First-principles data

Compound; Case; Functional; Remark; Initial-state In 1s binding energy relative to the average for indium in the defect-free film [eV]; Initial-state ΔBE(In 1s) vs. the same atom without the defect [eV]
low-density a-InGaZnO4 (ρ = 5.53 g/cm³); "In atom (bonded to 6 O; 2.56 Å from the defect) at interstitial H (charge +1; as a hydroxyl; nearest metals Zn at 2.4 Å, Ga at 2.5 Å, Ga at 2.5 Å, In at 2.6 Å and In at 3.0 Å)"; r²SCAN; "not checked against measurements; a learned potential made the glass; without the cell's charged background, about 0.2 eV higher per unit of positive charge; with the core hole its sign may differ"; 0.23; 0.05